DFT results

According to GGA-PBEsol, TiTaO4 (P-4m2, no. 115) (at 16 GPa) has a magnetic moment of 0.15 μB per atom. At the LAK level, MnFeCo3Ni3 (Pmm2, no. 25) (on the lattice of MnFePd3Ni3) shows a magnetic moment of 1.86 μB per atom. At the LAK level, LiMnO2 (Pmmn, no. 59) (+0.5% biaxial strain in the (010) plane) shows a magnetic moment of 0.00 μB per atom. At the WC level, PdMnSb (I-4m2, no. 119) (remark: not the ground state) shows a magnetic moment of 0.00 μB per atom. As measured, PdMnSb (C1b, F-43m) has a saturation moment per atom of 1.32 μB.